Computed values

Compound & Symmetry & Case & Method & Result \\
\hline
Cd2 Fe2 Mg5 S10 & P-3m1 & - & r2SCAN+rVV10 & density 3.58 g/cm³; energy above competing phases 54 meV/atom; cohesive energy 3.91 eV/atom \\
(100)-oriented Al1 Co3 Ni1 Si3 surface & P1 & treated as non-magnetic & DFT-r2SCAN & surface energy 2.08 J/m2 \\
CuTaF8 & P21/m & - & r2SCAN+rVV10 & energy of formation -2.71 eV/atom \\
Fe10 Ge2 Sb1 Sn2 Ti3 V2 & I4/mmm & - & DFT-r2SCAN & bulk modulus 146 GPa \\
In2MoO5 & C2/c & - & r2SCAN+U & density 6.87 g/cm³; energy above competing phases 75 meV/atom \\
Al2 Ge1 Sb2 & Pmn21 & - & r2SCAN+rVV10 & volume 27.9 Å³/atom \\
Hf1 S5 Sn1 Sr1 & P21/m & - & DFT-r2SCAN & density 4.78 g/cm³; energy above competing phases 29 meV/atom; cohesive energy 4.74 eV/atom \\
Ti4CrMnInAl & P4/mmm & - & DFT-r2SCAN & volume 15.5 Å³/atom \\
MnO2 & I4/m & (210) surface & r2SCAN+U & surface energy 1.10 J/m2 \\
NiCoO2 & R-3m & - & DFT-r2SCAN & largest atomic moment 2.50 μB; magnetisation 0.32 T; lead of parallel spins over the best other order -135 meV per magnetic atom \\
(111)-oriented Ba2 O6 Te1 Zn1 surface & Fm-3m & - & r2SCAN+rVV10 & surface energy 1.19 J/m2 \\
(001)-oriented Au2 Pd1 V3 surface & C2/m & - & DFT-r2SCAN & surface energy 1.54 J/m2 \\